Simulation summary

CrB-type ZrPt, structure optimized with r2SCAN, axes chosen so that b > c > a by HSE06 (remark: the lattice has imaginary phonons at 295 K in one or more functionals) -> a-axis ρ₀λ figure of merit in the constant-mean-free-path approximation 13.0 ×10⁻¹⁶ Ω m², resistivity–mean free path product for transport along b, constant-λ approximation 23.5 ×10⁻¹⁶ Ω m², (ρ₀λ)_c, constant mean free path 23.9 ×10⁻¹⁶ Ω m², ρλ product (constant mean free path, from the direction-averaged conductivity) 18.6 ×10⁻¹⁶ Ω m²
gaseous iPrNH2, name: isopropylamine by CCSD(T)//ωB97X-D3(BJ) -> IP_vert 9.49 eV, adiabatic ionization energy 8.75 eV